Calculated properties

crystal; space group; case; functional; remark; result
NaBC; P63/mmc; -; TM; -; volume 9.4 Å³/atom
BeZnS2; No. 8; -; B1WC; -; calculated band gap Eg 4.03 eV
orthorhombic cadmium stannate; -; (100) plane strained biaxially by -2.4%; MACE-MPA-0 (machine-learned potential); without LO-TO splitting; top zone-centre optical mode 581 1/cm
Fr2LuAgBr6; No. 225; -; DFT (r2SCAN); -; "a-axis length 11.22 Å; theoretical density 5.682 g/cm3; average nearest-neighbor distance ⟨dNN⟩ 2.999 Å; average distance between Br and its 2 nearest neighbours 2.805 Å"
AlBP2; No. 115; at p = 4 GPa; GLLB-SC; -; calculated band gap Eg 1.14 eV
K2MoO2S2; C2/c; -; DFT (r2SCAN); without LO-TO splitting; top zone-centre optical mode 881 1/cm
PdInNiSn2; P3m1; -; SevenNet-0 (machine-learned potential); without LO-TO splitting; top zone-centre optical mode 139 1/cm
chromium diarsenide; No. 187; -; WC; -; compression modulus 110 GPa
Co2P2SeS; No. 4; -; DFT (r2SCAN); doubtful; reciprocal of the direction-averaged inverse hole effective mass 0.454 m_e
CuCNTe; No. 160; -; DFT (LDA); -; me* 0.68 m_e
NaLa2TlTe4; P2/m; -; B3LYP; -; volume 39.1 Å³/atom
SnGe5; No. 115; -; HISS; -; volume 24.3 Å³/atom